r2SCAN predicts that H_i in a-InGaZnO4 (quench rate 3 K/ps) (defect charge -1, hydroxyl bridging Ga and In via its O, with bonds of 2.00 and 2.17 Å respectively, H to next O 1.77 Å) (remark: a learned potential made the glass; this method's wavenumbers just missed their lab check) has a harmonic O-H stretch wavenumber of 3270 cm-1, a O-H bond length of 0.987 Å and a Bader charge of H of 0.60 e.